First-principles data

PET-OMAD-S (machine-learned potential) run on ordered NbW₀.₅Mo₄.₅ (Immm, no. 71) finished: V/N = 15.7 Å^3/atom